First-principles data

When Ba3La3InO9 in R3 is calculated with WC (remark: doubtful: it includes the strain energy of another functional's geometry), the formation energy from the elements is -2.98 eV per atom. When Nb11Mo in Cmmm is calculated with HSE06, the formation energy from the elements is -0.02 eV per atom. We ran PBEsol on LaCoIn6 in P4/mmm and found that its formation energy from the elements is -0.19 eV per atom. When Re2GaC in P6_3/mmc is calculated with rev-vdW-DF2 (remark: doubtful: it includes the strain energy of another functional's geometry), the formation energy from the elements is 0.33 eV per atom. We ran LDA on Na2AuBi in Cmcm (remark: doubtful: it includes the strain energy of another functional's geometry) and found that its formation energy from the elements is -0.37 eV per atom. When HfSn2SSe5 in P3m1 is calculated with PET-OMat-S (machine-learned potential) (remark: doubtful: it includes the strain energy of another functional's geometry), the formation energy from the elements is -0.70 eV per atom. We ran rev-vdW-DF2 on SnAs4Se7 in P-3m1 and found that its formation energy from the elements is -0.17 eV per atom. We ran RPA@r2SCAN on Ag3Sn in Imm2 and found that its formation energy from the elements is 0.03 eV per atom. Experimentally, Ag3Sn (Pmmn) has a formation enthalpy of -16.8 kJ/mol, or -0.0435 eV/atom (298 K). We ran MACE-MPA-0 (machine-learned potential) on ZrPt3Ge4 in Pm and found that its formation energy from the elements is -0.50 eV per atom. When Hf4BO3 in Pm-3m is calculated with revTPSS, the formation energy from the elements is -1.97 eV per atom. When CsPbGeO3F in P-6m2 is calculated with HSE06, the formation energy from the elements is -1.58 eV per atom. When Mg4Ta2O9 in P3c1 is calculated with MACE-MPA-0 (machine-learned potential), the formation energy from the elements is -2.97 eV per atom.